Relaxed structures from a DFT study of Bi on P's site in Ga3AlP4 (P-43m)

They can include metastable forms and reference structures, such as a clean host or a free molecule. Learned potentials proposed many of the starting structures, and made any amorphous part.

A periodic cell (Al6BiGa18P23), relaxed in r2SCAN:
48
Lattice="-5.4595 -5.4595 5.4595 -5.4595 5.4595 5.4595 -5.4595 0 -10.9189" pbc="T T T"
P -6.86 1.369 -6.807
Ga -8.056 -2.58 -5.588
Al -5.432 0.032 -5.48
Ga -8.207 2.721 -5.44
Bi -9.56 -4.1 -4.104
P -6.772 -1.308 -4.092
P -9.553 1.355 -4.098
Ga -2.744 -0.011 -2.769
Ga -10.894 2.724 -2.753
Ga -5.457 -2.722 -2.727
Ga -8.187 0.007 -2.732
Ga -5.428 2.698 -2.732
Ga -11.039 -2.58 -2.598
P -4.087 -1.369 -1.373
P -12.243 1.372 -1.389
P -6.82 1.361 -1.367
P -9.546 -1.305 -1.313
P -9.55 4.043 -1.322
Ga -8.178 -2.714 0.002
Al -10.918 0.033 0.044
Al -5.458 -0.013 -0.024
Ga -8.193 2.686 0.028
P -9.533 -4.09 1.341
P -4.094 1.362 1.31
P -12.243 -1.41 1.368
P -6.819 -1.349 1.363
P -9.551 1.359 1.41
P -6.826 4.069 1.362
Ga -5.46 -2.713 2.724
Ga -8.186 -0.013 2.746
Ga -2.731 0.038 2.679
Ga -5.453 2.688 2.694
Ga -13.513 -0.13 2.87
P -6.867 -4.085 4.04
P -4.089 -1.308 4.044
P -4.087 4.042 4.042
P -9.556 -1.368 4.096
P -12.237 1.375 4.142
P -6.824 1.36 4.091
Al -5.612 5.302 5.294
Ga -8.185 -2.72 5.452
Al -10.909 -0.017 5.486
Al -5.459 0.004 5.456
Ga -8.218 2.694 5.456
P -6.866 -1.314 6.823
P -9.58 1.365 6.837
P -6.867 4.046 6.821
Ga -8.212 0.039 8.198

A periodic cell (Al6BiGa18P23, charge +2, atomic moments summing to 1.3 μB), relaxed in r2SCAN:
48
Lattice="-5.4595 -5.4595 5.4595 -5.4595 5.4595 5.4595 -5.4595 0 -10.9189" pbc="T T T"
P -6.894 1.361 -6.767
Ga -7.952 -2.563 -5.679
Al -5.439 0.037 -5.461
Ga -8.231 2.723 -5.42
Bi -9.565 -4.05 -4.083
P -6.781 -1.337 -4.082
P -9.552 1.347 -4.095
Ga -2.748 -0.02 -2.762
Ga -10.874 2.723 -2.773
Ga -8.189 0.003 -2.733
Ga -5.422 2.693 -2.715
Ga -11.142 -2.568 -2.542
P -4.087 -1.358 -1.365
P -12.215 1.351 -1.424
P -6.823 1.361 -1.374
P -6.781 -4.062 -1.334
P -9.539 -1.341 -1.336
P -9.566 4.075 -1.346
Ga -8.183 -2.721 0.015
Al -10.893 0.028 0.024
Al -5.463 -0.004 -0.012
Ga -8.168 2.7 0.02
P -12.225 -1.416 1.34
P -4.102 1.364 1.34
P -9.534 -4.089 1.353
P -6.824 -1.351 1.359
P -1.405 -1.394 1.394
P -9.542 1.368 1.386
P -6.82 4.091 1.363
Ga -5.465 -2.715 2.704
Ga -8.188 -0.011 2.732
Ga -2.747 0.04 2.706
Ga -10.879 2.738 2.728
Ga -5.476 2.695 2.7
Ga -13.394 -0.219 2.928
P -6.864 -4.055 4.054
P -9.557 -1.361 4.094
P -4.112 -1.342 4.07
P -6.825 1.36 4.093
P -4.075 4.068 4.057
Al -5.7 5.237 5.221
Ga -8.21 2.703 5.441
Ga -8.218 -2.72 5.462
Al -10.896 -0.014 5.482
Al -5.467 0.007 5.466
P -6.88 -1.323 6.815
P -9.571 1.384 6.828
Ga -8.217 0.043 8.175

A periodic cell (Al6BiGa18P23, charge +4), relaxed in r2SCAN:
48
Lattice="-5.4595 -5.4595 5.4595 -5.4595 5.4595 5.4595 -5.4595 0 -10.9189" pbc="T T T"
P -6.855 -1.381 -9.492
P -6.915 1.356 -6.737
Ga -7.891 -2.579 -5.696
Al -10.928 -0.002 -5.434
Al -5.435 0.047 -5.446
Ga -8.248 2.719 -5.395
Bi -9.647 -4.05 -4.145
P -6.781 -1.351 -4.076
P -9.549 1.335 -4.087
Ga -2.758 -0.029 -2.769
Ga -10.848 2.718 -2.782
Ga -8.188 -0.008 -2.733
Ga -5.421 2.699 -2.706
Ga -11.187 -2.584 -2.52
P -14.978 -1.377 -1.385
P -9.533 -1.367 -1.353
P -4.084 -1.346 -1.359
P -12.196 1.342 -1.443
P -6.827 1.365 -1.388
P -9.572 4.118 -1.376
P -6.784 -4.039 -1.341
Ga -8.181 -2.717 0.023
Al -10.877 0.027 0.01
Al -5.469 0.005 -0.006
Ga -8.143 2.706 0.017
P -12.229 -1.4 1.324
P -9.528 -4.073 1.362
P -6.825 -1.346 1.36
P -9.538 1.382 1.372
P -4.098 1.355 1.358
P -6.805 4.113 1.364
Ga -5.464 -2.707 2.693
Ga -8.183 0.003 2.723
Ga -2.752 0.037 2.735
Ga -10.857 2.743 2.731
Ga -5.488 2.685 2.691
Ga -13.325 -0.24 2.962
P -6.855 -4.024 4.072
P -9.551 -1.351 4.089
P -4.12 -1.38 4.11
P -6.812 1.366 4.108
Al -5.81 5.135 5.121
Ga -8.212 2.702 5.43
Ga -8.239 -2.715 5.471
Al -10.879 -0.003 5.475
P -6.889 -1.331 6.821
P -9.565 1.401 6.831
Ga -8.218 0.052 8.167

A periodic cell (Al6BiGa18P23, charge +4, atomic moments summing to 1.4 μB), relaxed in r2SCAN:
48
Lattice="-5.4595 -5.4595 5.4595 -5.4595 5.4595 5.4595 -5.4595 0 -10.9189" pbc="T T T"
P -6.855 1.352 -6.789
Ga -7.926 -2.481 -5.7
Al -5.414 0.045 -5.448
Ga -8.222 2.71 -5.422
Bi -9.62 -4.104 -4.157
P -6.777 -1.32 -4.069
P -9.549 1.348 -4.093
Ga -2.756 -0.039 -2.76
Ga -10.876 2.708 -2.766
Ga -8.175 0.03 -2.73
Ga -5.416 2.697 -2.7
Ga -11.167 -2.475 -2.49
P -6.798 -4.053 -1.353
P -4.09 -1.355 -1.359
P -12.244 1.35 -1.401
P -6.815 1.374 -1.369
P -9.511 -1.327 -1.335
P -9.577 4.068 -1.341
Ga -8.176 -2.721 0.025
Al -10.897 0.041 0.029
Al -5.465 -0.009 -0.003
Ga -8.156 2.692 0.032
P -12.232 -1.407 1.334
P -4.099 1.365 1.342
P -9.515 -4.072 1.371
P -6.819 -1.355 1.364
P -9.538 1.37 1.391
P -6.816 4.101 1.364
Ga -5.454 -2.717 2.698
Ga -8.182 -0.014 2.724
Ga -2.734 0.045 2.696
Ga -10.872 2.738 2.721
Ga -5.489 2.681 2.683
Ga -13.376 -0.265 2.972
P -6.838 -4.041 4.085
P -9.547 -1.355 4.089
P -4.121 -1.327 4.063
P -6.827 1.368 4.09
P -4.059 4.052 4.054
Al -5.774 5.123 5.163
Ga -8.229 2.68 5.431
Ga -8.231 -2.719 5.47
Al -10.893 -0.024 5.474
Al -5.464 0.024 5.458
P -6.871 -1.317 6.8
P -9.582 1.377 6.822
P -6.882 4.037 6.866
Ga -8.228 0.049 8.181

A periodic cell (Al6BiGa18P23, charge +1, atomic moments summing to 0.7 μB), relaxed in r2SCAN with forces of up to 0.18 eV/Å left:
48
Lattice="-5.4595 -5.4595 5.4595 -5.4595 5.4595 5.4595 -5.4595 0 -10.9189" pbc="T T T"
P -6.851 1.368 -6.805
Ga -8.027 -2.559 -5.599
Al -5.418 0.048 -5.467
Ga -8.207 2.702 -5.442
Bi -9.555 -4.061 -4.097
P -6.764 -1.293 -4.091
P -9.553 1.353 -4.097
Ga -10.898 2.704 -2.753
Ga -5.446 -2.707 -2.735
Ga -8.186 0.011 -2.732
Ga -2.723 -0.019 -2.744
Ga -5.419 2.688 -2.725
Ga -11.075 -2.557 -2.593
P -6.817 -4.072 -1.365
P -4.086 -1.364 -1.365
P -12.255 1.369 -1.393
P -6.819 1.363 -1.366
P -9.546 -1.304 -1.32
P -9.57 4.039 -1.322
Ga -8.183 -2.707 0.003
Al -10.919 0.04 0.033
Al -5.457 -0.008 -0.013
Ga -8.186 2.687 0.03
P -12.227 -1.429 1.345
P -4.089 1.367 1.317
P -9.503 -4.089 1.358
P -6.82 -1.349 1.365
P -9.557 1.364 1.404
P -6.821 4.078 1.36
Ga -5.455 -2.707 2.723
Ga -8.19 -0.008 2.735
Ga -2.731 0.045 2.689
Ga -5.458 2.688 2.691
Ga -13.492 -0.218 2.868
P -4.09 -1.306 4.048
P -4.072 4.04 4.046
P -6.828 -4.072 4.085
P -9.554 -1.365 4.089
P -6.824 1.362 4.087
Al -5.63 5.228 5.301
Ga -8.195 -2.709 5.46
Al -10.924 -0.018 5.458
Al -5.458 0.009 5.455
Ga -8.224 2.684 5.451
P -6.878 -1.295 6.819
P -9.605 1.367 6.821
P -6.883 4.029 6.845
Ga -8.228 0.05 8.187

A periodic cell (Al6BiGa18P23, charge +3, atomic moments summing to 2 μB), relaxed in r2SCAN:
48
Lattice="-5.4595 -5.4595 5.4595 -5.4595 5.4595 5.4595 -5.4595 0 -10.9189" pbc="T T T"
P -6.868 1.348 -6.796
Ga -7.941 -2.485 -5.71
Al -5.426 0.037 -5.458
Ga -8.224 2.726 -5.423
Bi -9.566 -4.114 -4.105
P -6.784 -1.334 -4.071
P -9.551 1.35 -4.097
Ga -2.758 -0.025 -2.767
Ga -10.876 2.725 -2.77
Ga -8.178 0.031 -2.734
Ga -5.419 2.697 -2.702
Ga -11.164 -2.479 -2.491
P -4.09 -1.358 -1.368
P -12.236 1.349 -1.402
P -6.817 1.367 -1.368
P -6.775 -4.066 -1.326
P -9.51 -1.333 -1.334
P -9.569 4.056 -1.328
Ga -8.175 -2.732 0.026
Al -10.894 0.034 0.035
Al -5.469 -0.014 -0.013
Ga -8.157 2.693 0.033
P -12.231 -1.408 1.344
P -4.109 1.367 1.335
P -9.538 -4.083 1.358
P -6.822 -1.358 1.362
P -1.414 -1.406 1.393
P -9.534 1.365 1.391
P -6.82 4.097 1.365
Ga -5.467 -2.73 2.698
Ga -8.181 -0.017 2.734
Ga -2.749 0.041 2.686
Ga -10.878 2.727 2.727
Ga -5.487 2.693 2.692
Ga -13.393 -0.234 2.97
P -6.873 -4.058 4.047
P -9.551 -1.359 4.093
P -4.127 -1.333 4.055
P -6.826 1.363 4.089
P -4.069 4.061 4.055
Al -5.734 5.21 5.194
Ga -8.217 2.695 5.427
Ga -8.225 -2.73 5.457
Al -10.889 -0.022 5.486
Al -5.464 0.024 5.457
P -6.867 -1.329 6.797
P -9.565 1.378 6.825
Ga -8.221 0.043 8.182

A periodic cell (Al12BiGa36P47), relaxed in r2SCAN:
96
Lattice="5.4595 10.9189 5.4595 5.4595 5.4595 -10.9189 -5.4595 10.9189 -5.4595" pbc="T T T"
Ga 0.005 13.65 -13.646
P 1.373 14.98 -12.239
Ga 2.726 8.194 -10.913
Al 0.006 10.924 -10.922
Al 5.465 10.919 -10.912
Ga 2.744 13.626 -10.896
Al 0.007 16.39 -10.917
Ga 2.73 19.113 -10.911
P 1.367 12.289 -9.567
P -1.36 15.026 -9.561
P 4.099 15.019 -9.55
P 1.366 17.753 -9.554
P 4.094 20.485 -9.551
P 4.05 9.604 -9.545
Ga 2.726 5.476 -8.185
Ga -0.002 8.198 -8.186
Ga -2.726 10.934 -8.194
Ga 2.698 10.951 -8.179
Ga 0.029 13.661 -8.229
Ga 5.459 13.65 -8.185
Ga 2.737 16.389 -8.19
Ga 5.461 19.113 -8.191
Ga 2.727 21.846 -8.186
Ga 5.325 8.337 -8.042
P -1.312 12.299 -6.87
P 4.05 6.841 -6.771
P 1.359 9.566 -6.821
P 6.827 9.613 -6.771
P 4.092 12.292 -6.817
P 1.372 15.018 -6.839
P 6.821 15.018 -6.824
P 4.104 17.75 -6.823
P 1.366 20.481 -6.824
P 6.825 20.479 -6.827
P 4.096 23.207 -6.822
Ga -2.583 13.796 -5.595
Ga 2.733 2.738 -5.461
Al -0.003 5.465 -5.454
Ga -2.727 8.191 -5.454
Al 0.001 10.929 -5.453
Ga 8.153 13.618 -5.454
Ga 2.729 13.659 -5.458
Al 0.036 16.404 -5.475
Al 5.462 16.383 -5.456
Ga 2.745 19.124 -5.464
Ga 2.69 8.202 -5.43
Al 5.444 10.944 -5.423
P 1.353 6.829 -4.093
P -1.32 9.52 -4.086
P 4.081 9.559 -4.087
Bi -4.105 12.285 -4.105
P 1.364 12.294 -4.096
P 6.799 12.288 -4.069
P 4.096 15.022 -4.094
P 9.503 14.973 -4.09
P -1.312 15.072 -4.093
P 1.39 17.749 -4.121
P 6.821 17.753 -4.093
P 4.101 20.488 -4.097
Ga 2.74 5.491 -2.761
Ga 0.004 19.077 -2.765
Ga 0.008 2.734 -2.733
Ga -2.727 5.464 -2.728
Ga 0.024 8.167 -2.715
Ga 5.461 8.199 -2.73
Ga 2.727 10.931 -2.723
Ga 0.007 13.655 -2.729
Ga 5.456 13.665 -2.715
Ga 2.733 16.387 -2.732
Ga -2.589 10.794 -2.587
P 1.373 4.146 -1.409
P -1.358 6.822 -1.359
P 4.102 6.833 -1.368
P 1.369 9.56 -1.361
P 4.095 12.292 -1.358
P 1.368 15.025 -1.366
P 6.823 15.028 -1.359
P -1.363 17.747 -1.362
P 4.097 17.747 -1.364
P 1.369 20.432 -1.417
P -1.317 12.295 -1.318
Ga 2.734 8.191 0
Al 0.024 10.92 0.024
Al 5.461 10.924 0.001
Ga 2.728 13.655 0.002
Al 0.003 16.382 0.002
P 1.364 6.83 1.364
P 4.095 9.559 1.361
P 1.363 12.295 1.362
P 6.825 12.293 1.359
P 4.094 15.018 1.366
P 1.365 17.75 1.364
Ga 2.73 5.469 2.73
Ga 2.709 10.924 2.709
P 4.057 12.292 4.056
Al 5.306 10.762 5.306

A periodic cell (Al6BiGa18P23, charge +2, net moment 2 μB), relaxed in HSE06:
48
Lattice="-5.4595 -5.4595 5.4595 -5.4595 5.4595 5.4595 -5.4595 0 -10.9189" pbc="T T T"
P -6.894 1.348 -6.768
Ga -7.941 -2.565 -5.684
Al -5.434 0.044 -5.452
Al -10.925 0.002 -5.449
Ga -8.23 2.715 -5.419
Bi -9.568 -4.046 -4.079
P -6.781 -1.335 -4.082
P -9.557 1.343 -4.097
Ga -2.74 -0.024 -2.757
Ga -10.875 2.718 -2.772
Ga -8.193 0.006 -2.735
Ga -5.424 2.693 -2.719
Ga -11.144 -2.572 -2.539
P -4.09 -1.354 -1.36
P -12.216 1.337 -1.427
P -6.825 1.359 -1.378
P -6.786 -4.055 -1.336
P -9.545 -1.337 -1.338
P -9.574 4.081 -1.347
Ga -8.189 -2.717 0.015
Al -10.885 0.035 0.029
Al -5.473 -0.006 -0.013
Ga -8.166 2.703 0.016
P -12.224 -1.412 1.332
P -4.107 1.36 1.331
P -9.525 -4.091 1.361
P -6.829 -1.351 1.361
P -1.402 -1.392 1.397
P -9.537 1.373 1.387
P -6.814 4.093 1.358
Ga -5.468 -2.714 2.703
Ga -8.18 0 2.739
Ga -2.757 0.037 2.704
Ga -10.877 2.741 2.728
Ga -5.471 2.695 2.699
Ga -13.385 -0.229 2.935
P -6.86 -4.051 4.063
P -9.555 -1.361 4.085
P -4.112 -1.351 4.078
P -6.813 1.363 4.102
P -4.07 4.066 4.061
Al -5.702 5.229 5.216
Ga -8.21 2.705 5.44
Ga -8.22 -2.714 5.464
Al -10.897 -0.014 5.471
P -6.878 -1.322 6.821
P -9.583 1.387 6.818
Ga -8.229 0.047 8.166

A periodic cell (Al6BiGa18P23, charge +1, net moment 1 μB), relaxed in HSE06 with forces of up to 0.12 eV/Å left:
48
Lattice="-5.4595 -5.4595 5.4595 -5.4595 5.4595 5.4595 -5.4595 0 -10.9189" pbc="T T T"
P -6.854 1.366 -6.798
Ga -8.012 -2.548 -5.613
Al -5.419 0.047 -5.463
Ga -8.209 2.703 -5.441
Bi -9.56 -4.039 -4.103
P -6.763 -1.293 -4.091
P -9.553 1.352 -4.097
Ga -10.898 2.703 -2.756
Ga -5.444 -2.71 -2.74
Ga -8.184 0.013 -2.731
Ga -2.722 -0.019 -2.739
Ga -5.418 2.69 -2.721
Ga -11.092 -2.547 -2.58
P -6.822 -4.074 -1.37
P -4.093 -1.364 -1.364
P -12.252 1.365 -1.398
P -6.816 1.362 -1.364
P -9.547 -1.307 -1.323
P -9.574 4.039 -1.323
Ga -8.186 -2.709 0.005
Al -10.915 0.04 0.029
Al -5.457 -0.005 -0.011
Ga -8.182 2.691 0.027
P -12.22 -1.431 1.339
P -4.092 1.366 1.324
P -9.506 -4.091 1.362
P -6.819 -1.352 1.361
P -9.554 1.364 1.397
P -6.821 4.082 1.36
Ga -5.454 -2.708 2.719
Ga -8.188 -0.008 2.732
Ga -2.734 0.042 2.692
Ga -5.462 2.692 2.695
Ga -13.476 -0.243 2.878
P -4.074 4.044 4.049
P -6.818 -4.074 4.094
P -9.553 -1.363 4.091
P -4.095 -1.308 4.053
P -6.826 1.361 4.087
Al -5.632 5.219 5.303
Ga -8.224 2.688 5.447
Ga -8.198 -2.712 5.462
Al -10.926 -0.018 5.457
Al -5.461 0.014 5.454
P -6.877 -1.296 6.815
P -9.604 1.367 6.816
P -6.883 4.03 6.844
Ga -8.23 0.047 8.182

A periodic cell (Al6BiGa18P23), relaxed in HSE06 with forces of up to 0.15 eV/Å left:
48
Lattice="-5.4595 -5.4595 5.4595 -5.4595 5.4595 5.4595 -5.4595 0 -10.9189" pbc="T T T"
P -6.858 1.371 -6.804
Ga -8.057 -2.581 -5.591
Al -10.913 0.005 -5.461
Al -5.433 0.032 -5.476
Ga -8.207 2.723 -5.44
Bi -9.569 -4.106 -4.111
P -6.772 -1.312 -4.095
P -9.552 1.359 -4.097
Ga -2.743 -0.012 -2.766
Ga -10.893 2.725 -2.753
Ga -5.457 -2.725 -2.726
Ga -8.188 0.005 -2.734
Ga -5.428 2.7 -2.732
Ga -11.043 -2.58 -2.599
P -4.093 -1.365 -1.37
P -12.244 1.372 -1.392
P -6.82 1.359 -1.369
P -9.551 -1.307 -1.315
P -9.549 4.048 -1.321
Ga -8.18 -2.717 0.001
Al -10.92 0.033 0.039
Al -5.462 -0.01 -0.018
Ga -8.19 2.689 0.026
P -9.534 -4.092 1.343
P -4.096 1.361 1.316
P -12.242 -1.407 1.369
P -6.821 -1.352 1.364
P -9.554 1.36 1.403
P -6.822 4.075 1.358
Ga -5.459 -2.717 2.723
Ga -8.187 -0.009 2.743
Ga -2.729 0.036 2.681
Ga -5.456 2.691 2.695
Ga -13.514 -0.13 2.867
P -6.862 -4.09 4.043
P -4.09 -1.309 4.044
P -4.095 4.045 4.049
P -9.551 -1.369 4.098
P -12.238 1.37 4.142
P -6.821 1.357 4.094
Al -5.604 5.314 5.306
Ga -8.185 -2.725 5.454
Al -10.903 -0.014 5.484
Ga -8.218 2.697 5.454
P -6.865 -1.312 6.821
P -9.575 1.364 6.835
P -6.863 4.048 6.816
Ga -8.214 0.034 8.198

A periodic cell (Al6BiGa18P23, charge +4, net moment 2 μB), relaxed in HSE06 with forces of up to 0.15 eV/Å left:
48
Lattice="-5.4595 -5.4595 5.4595 -5.4595 5.4595 5.4595 -5.4595 0 -10.9189" pbc="T T T"
P -9.483 4 -6.891
P -6.817 1.343 -6.771
Ga -7.883 -2.427 -5.728
Al -10.911 0.049 -5.448
Al -5.382 0.048 -5.403
Ga -8.202 2.693 -5.4
Bi -10.119 -3.898 -4.656
P -6.771 -1.317 -4.053
P -9.535 1.34 -4.076
P -12.354 3.998 -4.023
Ga -2.781 -0.133 -2.783
Ga -8.167 0.03 -2.713
Ga -10.858 2.695 -2.745
Ga -5.426 2.712 -2.689
Ga -11.189 -2.426 -2.436
P -6.8 -4.052 -1.356
P -12.237 1.345 -1.371
P -6.812 1.374 -1.356
P -4.093 -1.384 -1.323
P -9.5 -1.332 -1.322
P -9.581 4.082 -1.332
Ga -8.162 -2.727 0.034
Al -10.869 0.04 0.048
Al -5.475 -0.01 -0.013
Ga -8.169 2.704 0.026
P -12.229 -1.398 1.329
P -4.089 1.341 1.319
P -9.481 -4.063 1.421
P -6.817 -1.351 1.371
P -9.515 1.368 1.395
P -6.779 4.081 1.368
Ga -5.413 -2.672 2.676
Ga -8.166 -0.002 2.744
Ga -2.699 0.083 2.687
Ga -5.452 2.646 2.675
Ga -10.867 2.72 2.713
Ga -13.344 -0.301 3.012
P -9.542 -1.347 4.093
P -4.096 -1.281 4.055
P -6.811 1.367 4.101
P -6.663 -3.978 4.254
Al -5.885 4.846 5.035
Ga -8.25 -2.675 5.507
Al -10.91 -0.01 5.457
Ga -8.238 2.646 5.457
P -6.875 -1.277 6.822
P -9.598 1.355 6.828
Ga -8.24 0.085 8.213

A periodic cell (Al6BiGa18P23, charge +3, net moment 3 μB), relaxed in HSE06:
48
Lattice="-5.4595 -5.4595 5.4595 -5.4595 5.4595 5.4595 -5.4595 0 -10.9189" pbc="T T T"
P -6.86 1.333 -6.8
Ga -7.928 -2.468 -5.719
Al -5.422 0.039 -5.445
Ga -8.22 2.715 -5.425
Bi -9.57 -4.121 -4.108
P -6.784 -1.333 -4.062
P -9.551 1.347 -4.099
Ga -2.753 -0.029 -2.762
Ga -10.877 2.715 -2.767
Ga -8.182 0.032 -2.733
Ga -5.424 2.701 -2.705
Ga -11.179 -2.465 -2.477
P -4.092 -1.359 -1.364
P -12.245 1.338 -1.396
P -6.818 1.365 -1.371
P -6.78 -4.058 -1.328
P -9.511 -1.334 -1.333
P -9.581 4.063 -1.33
Ga -8.177 -2.729 0.033
Al -10.885 0.041 0.038
Al -5.472 -0.013 -0.018
Ga -8.158 2.694 0.027
P -12.234 -1.401 1.331
P -4.119 1.366 1.33
P -9.535 -4.084 1.367
P -6.822 -1.352 1.361
P -1.407 -1.402 1.402
P -9.523 1.363 1.391
P -6.819 4.096 1.362
Ga -5.467 -2.727 2.69
Ga -8.173 -0.013 2.741
Ga -2.759 0.043 2.681
Ga -10.87 2.724 2.726
Ga -5.485 2.694 2.696
Ga -13.378 -0.249 2.985
P -6.864 -4.055 4.051
P -9.552 -1.358 4.09
P -4.132 -1.335 4.059
P -6.82 1.365 4.098
Al -5.742 5.195 5.182
Ga -8.216 2.699 5.43
Ga -8.23 -2.733 5.454
Al -10.894 -0.023 5.478
Al -5.461 0.026 5.458
P -6.865 -1.33 6.789
P -9.574 1.377 6.813
Ga -8.228 0.047 8.171
P -9.519 -1.397 9.518

A periodic cell (Al6BiGa18P23, charge +2, net moment 2 μB), relaxed in DD-RSH-CAM:
48
Lattice="-5.4595 -5.4595 5.4595 -5.4595 5.4595 5.4595 -5.4595 0 -10.9189" pbc="T T T"
P -6.893 1.343 -6.764
Ga -7.939 -2.567 -5.681
Al -5.433 0.045 -5.451
Al -10.925 0.002 -5.448
Ga -8.232 2.715 -5.418
Bi -9.571 -4.055 -4.086
P -6.776 -1.33 -4.084
P -9.559 1.338 -4.099
Ga -2.741 -0.023 -2.757
Ga -10.874 2.717 -2.773
Ga -8.192 0.005 -2.735
Ga -5.426 2.694 -2.72
Ga -11.144 -2.573 -2.537
P -4.091 -1.35 -1.357
P -12.212 1.331 -1.424
P -6.824 1.358 -1.375
P -6.78 -4.056 -1.331
P -9.546 -1.333 -1.334
P -9.579 4.087 -1.346
Ga -8.188 -2.717 0.015
Al -10.883 0.036 0.029
Al -5.474 -0.005 -0.015
Ga -8.168 2.706 0.015
P -12.222 -1.408 1.325
P -4.11 1.355 1.327
P -9.528 -4.091 1.358
P -1.401 -1.39 1.396
P -6.826 -1.346 1.359
P -9.538 1.372 1.386
P -6.811 4.096 1.356
Ga -5.468 -2.713 2.703
Ga -8.179 0 2.74
Ga -2.759 0.035 2.705
Ga -10.877 2.742 2.729
Ga -5.47 2.694 2.697
Ga -13.384 -0.225 2.934
P -6.858 -4.053 4.065
P -9.559 -1.357 4.087
P -4.116 -1.351 4.083
P -6.809 1.361 4.106
P -4.072 4.068 4.062
Al -5.703 5.228 5.216
Ga -8.211 2.704 5.441
Ga -8.221 -2.714 5.464
Al -10.897 -0.013 5.471
P -6.875 -1.321 6.816
P -9.586 1.384 6.816
Ga -8.228 0.046 8.165

A periodic cell (Al6BiGa18P23, charge +1, net moment 1 μB), relaxed in DD-RSH-CAM with forces of up to 0.15 eV/Å left:
48
Lattice="-5.4595 -5.4595 5.4595 -5.4595 5.4595 5.4595 -5.4595 0 -10.9189" pbc="T T T"
P -6.852 1.362 -6.796
Ga -8.007 -2.545 -5.611
Al -5.418 0.05 -5.463
Ga -8.21 2.703 -5.442
Bi -9.567 -4.046 -4.109
P -6.756 -1.287 -4.091
P -9.556 1.348 -4.101
Ga -10.899 2.702 -2.757
Ga -5.444 -2.709 -2.738
Ga -8.185 0.013 -2.73
Ga -2.722 -0.019 -2.74
Ga -5.418 2.69 -2.722
Ga -11.091 -2.543 -2.577
P -6.816 -4.075 -1.364
P -4.094 -1.36 -1.361
P -12.249 1.361 -1.395
P -6.814 1.36 -1.362
P -9.549 -1.301 -1.317
P -9.579 4.044 -1.322
Ga -8.185 -2.708 0.005
Al -10.914 0.043 0.03
Al -5.458 -0.006 -0.013
Ga -8.183 2.692 0.026
P -12.217 -1.428 1.334
P -4.094 1.362 1.318
P -9.507 -4.092 1.359
P -6.816 -1.348 1.359
P -9.556 1.364 1.397
P -6.819 4.084 1.358
Ga -5.455 -2.708 2.721
Ga -8.188 -0.008 2.733
Ga -2.734 0.041 2.691
Ga -5.461 2.69 2.692
Ga -13.472 -0.242 2.88
P -4.077 4.044 4.049
P -6.816 -4.078 4.097
P -9.556 -1.36 4.094
P -4.098 -1.306 4.057
P -6.823 1.359 4.089
Al -5.634 5.215 5.303
Ga -8.227 2.685 5.447
Ga -8.197 -2.712 5.461
Al -10.926 -0.019 5.458
Al -5.461 0.013 5.454
P -6.875 -1.293 6.811
P -9.609 1.364 6.815
P -6.885 4.029 6.842
Ga -8.231 0.048 8.182

A periodic cell (Al6BiGa18P23), relaxed in DD-RSH-CAM:
48
Lattice="-5.4595 -5.4595 5.4595 -5.4595 5.4595 5.4595 -5.4595 0 -10.9189" pbc="T T T"
P -6.854 1.364 -6.802
Ga -8.056 -2.58 -5.589
Al -5.432 0.033 -5.479
Ga -8.207 2.72 -5.44
Bi -9.565 -4.106 -4.109
P -6.767 -1.302 -4.098
P -9.558 1.349 -4.103
Ga -2.744 -0.012 -2.769
Ga -10.893 2.724 -2.754
Ga -5.457 -2.722 -2.727
Ga -8.187 0.006 -2.732
Ga -5.428 2.698 -2.732
Ga -11.038 -2.58 -2.598
P -4.093 -1.363 -1.367
P -12.237 1.366 -1.384
P -6.814 1.356 -1.362
P -9.553 -1.299 -1.307
P -9.556 4.049 -1.315
Ga -8.178 -2.714 0.001
Al -10.918 0.034 0.044
Al -5.458 -0.012 -0.023
Ga -8.193 2.686 0.027
P -9.538 -4.095 1.336
P -4.1 1.357 1.305
P -12.237 -1.405 1.362
P -6.813 -1.344 1.357
P -9.556 1.354 1.405
P -6.82 4.074 1.356
Ga -5.46 -2.713 2.724
Ga -8.186 -0.014 2.746
Ga -2.731 0.037 2.678
Ga -5.453 2.688 2.693
Ga -13.513 -0.13 2.869
P -6.861 -4.091 4.045
P -4.093 4.048 4.048
P -9.562 -1.362 4.102
P -4.095 -1.302 4.05
P -12.231 1.37 4.147
P -6.818 1.355 4.096
Al -5.613 5.303 5.294
Ga -8.185 -2.72 5.451
Al -10.909 -0.016 5.487
Al -5.459 0.005 5.456
Ga -8.218 2.694 5.455
P -6.86 -1.309 6.817
P -9.585 1.36 6.832
P -6.861 4.051 6.814
Ga -8.212 0.038 8.198

A periodic cell (Al6BiGa18P23, charge +4, net moment 2 μB), relaxed in DD-RSH-CAM with forces of up to 0.13 eV/Å left:
48
Lattice="-5.4595 -5.4595 5.4595 -5.4595 5.4595 5.4595 -5.4595 0 -10.9189" pbc="T T T"
P -9.479 3.996 -6.896
P -6.817 1.338 -6.77
Ga -7.885 -2.436 -5.714
Al -10.913 0.049 -5.447
Al -5.384 0.052 -5.401
Ga -8.202 2.69 -5.399
Bi -10.125 -3.907 -4.663
P -6.763 -1.312 -4.053
P -9.537 1.333 -4.076
P -12.359 3.993 -4.018
Ga -2.759 -0.109 -2.762
Ga -8.161 0.032 -2.71
Ga -10.857 2.694 -2.742
Ga -11.179 -2.435 -2.44
P -12.231 1.338 -1.365
P -6.8 1.377 -1.354
P -6.801 -4.052 -1.349
P -4.09 -1.376 -1.325
P -9.499 -1.328 -1.32
P -9.587 4.094 -1.332
Ga -8.163 -2.725 0.038
Al -10.865 0.039 0.048
Al -5.473 -0.012 -0.016
Ga -8.17 2.711 0.02
P -12.231 -1.389 1.322
P -4.095 1.336 1.316
P -9.482 -4.07 1.418
P -6.812 -1.345 1.368
P -9.519 1.372 1.389
P -6.783 4.089 1.365
Ga -5.414 -2.676 2.676
Ga -8.169 0.001 2.74
Ga -2.706 0.078 2.691
Ga -5.457 2.647 2.669
Ga -10.866 2.722 2.718
Ga -10.884 -2.74 2.762
Ga -13.356 -0.283 2.998
P -9.548 -1.339 4.095
P -4.105 -1.286 4.066
P -6.811 1.365 4.102
P -6.658 -3.99 4.259
Al -5.881 4.826 5.041
Ga -8.254 -2.678 5.501
Al -10.916 -0.01 5.456
Ga -8.244 2.645 5.456
P -6.87 -1.282 6.813
P -9.602 1.346 6.825
Ga -8.235 0.083 8.21
